Computed values

Compound & Case & Theory & Remark & Displacement of the In atom toward the vacuum [Å] & Residual coordination number of the In atom to the surface \\
\hline
bare bixbyite In2O3(111) & top In atom (originally bonded to 5 O) carrying 1 OCH3 (the surface has 1 H on its O atoms), 1.78 nm² cell & r²SCAN+rVV10 & a state may be metastable & -0.07 & 4 \\